Crystal, Space group, Case, Method, Remark, Result
interstitial Ge in amorphous La2O3, -, "charge +2, mean over cells' lowest sites", DFT-r2SCAN, this method missed its lab check; a learned potential made the glass, distance from Ge to its nearest neighbor 1.86 angstrom
carborundum, P63mc, "substitutional Ge on the Si site at the Si-core vacancy-type Frank partial, 4H polytype, Burgers vector 1/4[0001], line along ⟨11-20⟩, fault plane (0001), lowest core structure found, one defect per 12.3 Å of line", DFT-r2SCAN, -, "nearest-neighbor distance of Ge in bulk, q = 0 1.96 angstrom; Lowdin charge of Ge, bulk defect in charge state 0 0.89 e; relaxation volume in the bulk, charge state 0 3.0 Å³"